First-principles data

Bi1 Ca2 Se7 Y6 (space group Fm-3m, No. 225)
functional: r2SCAN meta-GGA
D_calc: 5.64 g/cm3
energy relative to competing phases: 21 meV atom⁻¹
cohesive energy (E_coh): 5.01 eV per atom
density of states at the Fermi level: 0.35 per eV per atom

Zr2CN (space group R-3m)
functional: r2SCAN meta-GGA
D_calc: 6.89 g/cm3
energy relative to competing phases: -6 meV atom⁻¹
density of states at the Fermi level: 0.25 per eV per atom

Cs2 Ni2 O12 W3 (space group P213, No. 198)
functional: r2SCAN+U
D_calc: 5.91 g/cm3
energy relative to competing phases: 31 meV atom⁻¹

Ge2 Si1 Te3 (space group P3m1, No. 156)
functional: r2SCAN+rVV10
D_calc: 5.83 g/cm3
energy relative to competing phases: 125 meV atom⁻¹
cohesive energy (E_coh): 3.36 eV per atom